First-principles data

| crystal | space group | functional | theoretical band gap [eV] |
|---|---|---|---|
| TiVPd8 | P4/m | HSE | 0.00 |
| strontium arsenide | P-3m1 | HSE | 1.12 |